rev-vdW-DF2 run on amorphous SiO2 with 4.1 OH per nm², band of the symmetric Si-O stretch of O bonded to two Si (mixed with the skeletal bend at Si bonded to C, Cl and two O; the higher in wavenumber of 2 such; 3 modes per cell) at the reacting site after the step O-H* + O-Si(nPr)Cl2* → (O)2Si(nPr)Cl* + HCl (earlier: Si(nPr)Cl3 binds at O-H and loses Cl as HCl), 1.5 nm² cell (remark: such values missed their lab check in r2SCAN+rVV10; one small patch, and a learned potential made the glass; the product may have lower forms; less sure, as it couples to atoms that were held) finished: intensity-weighted ⟨ν̃_harm⟩ = 777 cm-1
HSE06 ΔSCF on r2SCAN+rVV10 geometries run on fluorinated monoclinic HfO₂(001) with 7.6 × 10¹⁴ bridging F atoms/cm², Mo atom (bonded to 6 F, and to O of the surface) of intact adsorbed MoF6, coverage 0.95 per nm² (remark: its lab check passed, but had no case like this; one of several forms of this termination; the surface is metastable, as it has a lower form; partly dissociated, with a bond stretched by over 18%; its calibration, in a metal, may not carry over; at best metastable, as a reacted form is lower; less sure, as electrons probably drifted into a level that the hole pulls down; functionals disagree widely; less sure for a transition metal in a compound) finished: BE(Mo 3d5/2) relative to E_vac of the surface prior to adsorption (single-line experimental calibration) = 242.34 eV
ωB97M-V//ωB97X-D3(BJ) run on the gas-phase ligand exchange Al(CH3)2Cl + SiH(CH3)3 → AlH(CH3)2 + SiCl(CH3)3 (remark: not checked against measurements) finished: enthalpic barrier at 298 K from infinitely separated reactants along the singlet reaction path = 64.8 kJ/mol
BEEF-vdW + harmonic transition-state theory on rescaled rev-vdW-DF2 geometries and vibrations run on F diffusion into the Al/Rh-terminated RhAl(110) surface, the most weakly bound atom of an adsorbed layer of 10.6 F atoms/nm² (8 per cell), with the others left on the surface, from its most stable site on the surface to that 2.15 to 4.3 Å deep (remark: not checked against measurements; the layer reconstructs the surface, and other reconstructions may be lower; metastable, as a structure with another adatom moved lies lower) finished: log10 of the rate coefficient in 1/s at 200 °C = -33.1, log10 of the rate coefficient in 1/s at 300 °C = -25.2, log10 of the rate coefficient in 1/s at 400 °C = -19.7
harmonic transition-state theory on optB88-vdW//rev-vdW-DF2 run on the reaction H2O* → OH* + H* on Ru(0001) precovered with 1.3 hfac per nm², 1.59 nm² cell, hfac: hexafluoroacetylacetonate (remark: the same calculation in rev-vdW-DF2 missed its lab check on clean surfaces' barriers; the barrier may be too high, as the path starts above the reactants' lowest state; any barrier to entering the layer is left out) finished: log10 of the reactive sticking coefficient at 300 °C, neglecting site blocking by the layer = -3.5
PBEsol on rescaled r2SCAN geometries run on TiSi2 [Cmcm], free-standing 1.07 nm thick (001) film, 6 atomic layers finished: g(EF), electronic density of states per atom at the Fermi level = 0.301 states/(eV atom)
PBEsol ΔSCF on r2SCAN+rVV10 geometries run on hydroxylated α-Al2O3(0001), with 15.3 bridging OH per nm², surface O atom (bonded to H and 2 Al, and to In of the adsorbate; donating an H bond to O; level with the adsorbate-free surface's top heavy atom) beside intact adsorbed In(NMe2)3, coverage 0.73 per nm² (remark: its lab check passed, but had no case like this) finished: BE(O 1s) relative to E_vac of the surface prior to adsorption (single-line experimental calibration) = 536.08 eV, EB(O 1s) − EB(substrate O 1s) = 1.74 eV
RPBE on rescaled rev-vdW-DF2 geometries run on one substitutional Nb in the first layer of Ni(111) in its ferromagnetic state (remark: the same calculation in rev-vdW-DF2 missed its lab check on pure metals) finished: substitution energy of Nb for Ni relative to solid Nb and ferromagnetic bulk Ni = -0.49 eV, segregation energy relative to the equivalent site 4.0 Å below the surface (negative if this site is favored) = 0.18 eV
HSE06-D3(BJ) on r2SCAN+rVV10 geometries run on one Se atom on freestanding graphene bearing a divacancy whose 4 pore-rim carbon atoms have been exchanged for O (remark: r2SCAN+rVV10 missed the one such barrier measured; bonds of the sheet break open; the atom probably desorbs more easily than it passes; partly strain, at r2SCAN+rVV10's lattice constant) finished: through-sheet diffusion barrier measured from the landing position = 2.33 eV
HSE06-D3(BJ)//r2SCAN+rVV10 run on fluorinated monoclinic ZrO2(001), with 7.5 bridging F per nm², etch step HF(g) → F (on 1 Zr) + H (on 1 O) (HF splitting its H-F bond, starting over Zr and O), 1.07 nm² cell finished: calculated E_gap (thin slab, incl. surface states, before reaction) = 5.55 eV, E_HOMO − E_vac of the slab before reaction = -8.92 eV, E_LUMO − E_vac of the slab before reaction = -3.36 eV, calculated thin-slab band gap including surface states with the products adsorbed = 5.54 eV
r2SCAN ΔSCF run on HfSiO₄ (hafnium silicate) [I4₁/amd, No. 141], oxygen divacancy (VO–VO), charge +2, atom: Si with 2 O at 1.61 Å, 1.6 Å from the defect (remark: such values missed their lab check; the frozen core may make Si's shifts 10 to 20% too large) finished: Si 2p core-level binding energy shift from the defect-free crystal = 0.37 eV, initial-state Si 2p binding-energy shift with respect to the pristine crystal = 0.81 eV, final-state contribution to the Si 2p core-level shift relative to the perfect crystal = -0.44 eV
B3LYP-D4/C-PCM run on Si-N bond-breaking reaction in wet etching of silicon nitride by aqueous F⁻ (cluster model Si(NH₂)₃-NH₂), no further explicit waters, etchant at 1 mol/L, associative path (remark: this method missed its lab check; with so few waters the barrier may be far off; ωB97M-V's Si-N barriers are far below those from measured etch rates) finished: Gibbs energy change at 25 °C on going from the structure at the foot of the ωB97M-V barrier to the one at its top = 129.2 kJ/mol
r2SCAN+rVV10//rev-vdW-DF2 run on CO2 adsorbed on Al-terminated D023-ZrAl3(110) (remark: the same calculation in rev-vdW-DF2 missed its lab check on binding energies) finished: Gibbs adsorption energy within the harmonic approximation at 200 °C and 10 Pa = 0.11 eV, Gibbs adsorption energy within the harmonic approximation at 300 °C and 10 Pa = 0.36 eV, Gibbs adsorption energy within the harmonic approximation at 400 °C and 10 Pa = 0.60 eV
PBEsol on r2SCAN geometries run on dimerized Si₀.₅Ge₀.₅(100) (2×1) precovered with one H per dimer atom and loaded with an additional 3.3 HCl per nm², recoil ejection of SiHCl from the surface, kick along the outward normal to the group SiHCl as a whole, which has 2 Si-Ge bonds to the surface and whose Si lies 3.49 Å below the highest atom, 1.22 nm² cell at 0 K (remark: not checked against measurements) finished: single-point removal energy of neutral SiHCl with no geometry optimization = 3.95 eV
r2SCAN on r2SCAN+rVV10 geometries run on clean β-Si₃N₄(101̄0) slab, B atom (bonded to 3 Cl, and to N of the surface) of intact adsorbed BCl3, coverage 0.76 per nm² (remark: at best metastable, as a reacted form is lower; a bond of the surface opens) finished: atoms-in-molecules (AIM) charge on B in the ground state = 2.05 e
RPBE//rev-vdW-DF2 run on the reaction CH3CH2OH* → CH2CH2OH* + H* on Mo(110) precovered with 2.3 acac per nm², 1.75 nm² cell, acac: acetylacetonate (remark: the layer has a lower arrangement that the search missed; the clean surface's cell may differ in width) finished: transition-state destabilization relative to the clean surface, both energies referenced to the gas (positive = less stable) = 0.60 eV